First-principles data

Formula  Space group  System  measured  Theory  Remark  Result
Al8P4As3Sb  P3m1  -  -  DFT (LDA)  -  calculated direct gap Eg,dir 0.407 eV
SrAu₂GeO₄  I222, #23  -  -  hybrid DFT (HSE06)  -  calculated direct gap Eg,dir 2.228 eV; median of the optical transition energies 6.786 eV
Be₃HgZn₃S₇  R3m, #160  -  -  OFR2  -  calculated direct gap Eg,dir 1.493 eV
CsGaTe2  Ama2  -  -  MN12-SX  -  calculated direct gap Eg,dir 2.020 eV
ordered YSc₀.₅Al₀.₅N₂  Pmmm, #47  -  -  DFT (r2SCAN)  -  calculated direct gap Eg,dir 0.822 eV
C₃S₈  P1̄, #2  at 1.5 GPa  -  r²SCAN+rVV10  -  calculated direct gap Eg,dir 1.658 eV
alpha-Bi₂O₃  -  +2% uniaxial strain along [100], other dimensions held  unstrained Bi2O3 (β, tetragonal, P-421c): band gap 2.58 eV  GW (G0W0 from HSE06)  -  calculated direct gap Eg,dir 3.870 eV
C₄H₄N₈O₂  P2₁/c, #14  at 1.5 GPa  -  N12-SX  -  calculated direct gap Eg,dir 3.408 eV
CaLa₂O₄  Fd3̄m, #227  on the lattice of CaLu2O4  -  DFT-PBEsol  -  calculated direct gap Eg,dir 3.426 eV
C9H5N  P-1  +3% biaxial strain in the (010) plane  -  r²SCAN+D3(BJ)  doubtful: the cell may not be fully relaxed  calculated direct gap Eg,dir 3.147 eV
KBa2O6Br  R-3  on the lattice of KBa2O6I  -  r²SCAN50  -  calculated direct gap Eg,dir 6.952 eV; median of the optical transition energies 14.42 eV
ZnCN2  P63/mmc  -  -  hybrid DFT (HSE06)  -  calculated direct gap Eg,dir 3.280 eV; shear modulus (VRH average) 31.66 GPa; E_Hill 87.24 GPa; elastic modulus C11 150.8 GPa; elastic modulus C12 71.29 GPa; elastic modulus C13 79.42 GPa
Cs₃NbO₄  I4̄2m, #121  on the lattice of Rb3NbO4  -  DD-r²SCANH  -  calculated direct gap Eg,dir 6.636 eV
C12H10Cl2ZnN2O4  P-1  on the lattice of C12H10Cl2HgN2O4  -  rVV10  -  calculated direct gap Eg,dir 2.465 eV
B3 MgSe  -  +1.5% biaxial strain in the (001) plane  unstrained MgSe (zinc blende, F-43m): band gap 4.05 eV (300 K)  DFT (LDA)  -  calculated direct gap Eg,dir 2.444 eV
Br  Cmce, #64  at 1 GPa  -  HSE06+D3  -  calculated direct gap Eg,dir 2.890 eV; directionally averaged hole effective mass (harmonic mean) 0.611 m₀
KLuS₂  R3̄m, #166  -  -  hybrid DFT (HSE06)  -  calculated direct gap Eg,dir 4.278 eV; directionally averaged hole effective mass (harmonic mean) 0.508 m₀
CsBrF6  R-3m  +3% uniaxial strain along [0001], other dimensions held  -  hybrid DFT (HSE06)  -  calculated direct gap Eg,dir 5.319 eV; elastic strain energy 0.015 meV/atom; σ (uniaxial, tension positive) 0.418 GPa
body-centered tetragonal NbO₂  I4₁/a, #88  -1% biaxial strain in the (001) plane  -  DSH  -  calculated direct gap Eg,dir 1.686 eV
CaSc2SiO6  Cc  -  -  DFT (r2SCAN)  -  calculated direct gap Eg,dir 5.061 eV
Al₂SSeTe  Cm, #8  on the lattice of Ga2SSeTe  -  evGW0@r²SCAN  -  calculated direct gap Eg,dir 2.705 eV
Hg₆TeS₅  P31m, #157  -  -  PBE0  -  calculated direct gap Eg,dir 0.823 eV
AgLiIn₂Te₄  I4̄, #82  -  -  hybrid DFT (HSE06)  -  calculated direct gap Eg,dir 1.630 eV
Al₅BN₅P  Cm, #8  on the lattice of Ga5BN5P  -  hybrid DFT (HSE06)  -  calculated direct gap Eg,dir 1.471 eV